{"formula": "H interstitial in amorphous InGaZnO4 (cooling rate 3 K/ps)", "case": "N = 168 atoms, sample 2, EF − E_CBM = 0, with respect to ½H2", "xc": "DD-PBE0", "remark": "a learned potential made the glass; not checked against measurements", "E_f at the most stable site (q = +1) [eV]": -0.57, "formation energy at the energetically preferred site for net charge -1, taking only the hydride form for the -1 state [eV]": 0.50, "minimum formation energy across sites in the -1 charge state (O–H configuration with two electrons trapped nearby) [eV]": 0.11}